{"formula": "Se5S(100)", "sg": "P1, no. 1", "xc": "r2SCAN+rVV10", "surface formation energy [J/m²]": 0.17}
{"formula": "Ba3AuO4(110)", "sg": "I4/mmm, no. 139", "xc": "r2SCAN+rVV10", "remark": "may be polar", "surface formation energy [J/m²]": 0.80}
{"formula": "YAgZnAs2(01-11)", "sg": "P3m1, no. 156", "xc": "DFT (r2SCAN)", "surface formation energy [J/m²]": 0.52}
{"formula": "Sr2TaN3(311)", "sg": "Cmcm, no. 63", "xc": "DFT (r2SCAN)", "surface formation energy [J/m²]": 1.11}
{"formula": "tripotassium vanadate(100)", "sg": "P213, no. 198", "xc": "DFT (r2SCAN)", "remark": "perhaps lowered by a distortion", "surface formation energy [J/m²]": 0.39}
{"formula": "In2SeS(110)", "sg": "Pmn21, no. 31", "xc": "r2SCAN+rVV10", "surface formation energy [J/m²]": 0.52}
{"formula": "Ti2Co2SnTe(001)", "sg": "I-42d, no. 122", "case": "no spin", "xc": "DFT (r2SCAN)", "surface formation energy [J/m²]": 2.06}
{"formula": "pyrochlore Dy2Hf2O7(110)", "xc": "DFT (r2SCAN)", "surface formation energy [J/m²]": 1.46}
{"formula": "Li11Ti24N36(201)", "sg": "Cmm2, no. 35", "xc": "DFT (r2SCAN)", "surface formation energy [J/m²]": 0.98}
{"formula": "Ba4AgAsSe2(100)", "sg": "P4/mmm, no. 123", "xc": "r2SCAN+rVV10", "surface formation energy [J/m²]": 0.43}
{"formula": "MnGeSb2(213)", "sg": "I-42d, no. 122", "xc": "r2SCAN+rVV10", "remark": "may be polar", "surface formation energy [J/m²]": 0.75}
{"formula": "LaRu2B2(100)", "sg": "Fddd, no. 70", "xc": "r2SCAN+rVV10", "surface formation energy [J/m²]": 2.21}
{"formula": "Ti13Sn8N7", "sg": "R-3m", "case": "(0001) surface", "xc": "DFT (r2SCAN)", "surface formation energy [J/m²]": 0.37}
{"formula": "CaCoGe3(100)", "sg": "Pm-3n, no. 223", "case": "no spin", "xc": "DFT (r2SCAN)", "surface formation energy [J/m²]": 0.95}
{"formula": "ZnNb5S12(001)", "sg": "P2/c, no. 13", "xc": "r2SCAN+rVV10", "surface formation energy [J/m²]": 0.16}
{"formula": "Rb8WMo8Sb6TeO48(021)", "sg": "C2, no. 5", "xc": "DFT (r2SCAN)", "surface formation energy [J/m²]": 0.56}
{"formula": "GeSi3C4", "sg": "I-42m", "case": "(116) surface", "xc": "r2SCAN+rVV10", "remark": "may be polar", "surface formation energy [J/m²]": 3.58}
{"formula": "Ge2Si5H2(100)", "sg": "Aem2, no. 39", "xc": "r2SCAN+D4", "surface formation energy [J/m²]": 1.50}
{"formula": "tetraphosphorus hexaoxide(102)", "sg": "P21/m, no. 11", "xc": "r2SCAN+rVV10", "surface formation energy [J/m²]": 0.11}
{"formula": "RbNi12CuZn9Sb2(001)", "sg": "P4/mmm, no. 123", "case": "no spin", "xc": "DFT (r2SCAN)", "surface formation energy [J/m²]": 0.30}
{"formula": "MnHPO3·H2O(010)", "sg": "Cc, no. 9", "xc": "r2SCAN+U+rVV10", "surface formation energy [J/m²]": 0.11}
{"formula": "Al3C(10-11)", "sg": "R-3m, no. 166", "xc": "r2SCAN+rVV10", "surface formation energy [J/m²]": 1.56}
{"formula": "KGaSe2(301)", "sg": "I4/mcm, no. 140", "xc": "DFT (r2SCAN)", "surface formation energy [J/m²]": 0.29}
{"formula": "ScHfCo6B4", "sg": "Pmmm", "case": "(120) surface", "xc": "DFT (r2SCAN)", "surface formation energy [J/m²]": 2.74}
{"formula": "trititanium aluminide(100)", "sg": "I4/mmm, no. 139", "xc": "DFT (r2SCAN)", "surface formation energy [J/m²]": 1.96}
{"formula": "tantalum diantimonide(20-1)", "sg": "C2/m, no. 12", "xc": "DFT (r2SCAN)", "surface formation energy [J/m²]": 0.80}
{"formula": "Ge2Te3(10-12)", "sg": "P-31m, no. 162", "xc": "r2SCAN+rVV10", "surface formation energy [J/m²]": 0.29}
{"formula": "LiSbS2(001)", "sg": "C2/m, no. 12", "xc": "r2SCAN+D4", "surface formation energy [J/m²]": 0.19}
{"formula": "Cs12(HF)(SH)6(SeH)4Te(100)", "sg": "Pm, no. 6", "xc": "r2SCAN+rVV10", "surface formation energy [J/m²]": 0.31}
{"formula": "Dy10TiSi9O34(111)", "sg": "Cm, no. 8", "xc": "DFT (r2SCAN)", "surface formation energy [J/m²]": 1.19}
{"formula": "LaSbSe4(013)", "sg": "P21/m, no. 11", "xc": "r2SCAN+D4", "remark": "perhaps lowered by a distortion", "surface formation energy [J/m²]": 0.35}
{"formula": "Ba2LaCu4(0001)", "sg": "R-3m, no. 166", "xc": "r2SCAN+rVV10", "surface formation energy [J/m²]": 0.34}